Simulation summary

With PBE, we obtain for neutral antisite Co on the Ni sublattice (CoNi) (site 1 of 2) in CoNiSi4 (Imma) (cell size N_atoms = 24) an electronic density of states near the Fermi level (within about 0.4 eV) of 0.236 states/eV per atom.

Calculations on the (1 1 0) surface plane of FeNiB (Fmmm) (3.6 Å thick layer) with PBEsol yield a mean nearest-neighbour (NN) spacing of 1.963 Å, a geometric slab thickness excluding atomic radii of 2.530 Å and a minimum distance between any two atoms of 1.825 Å.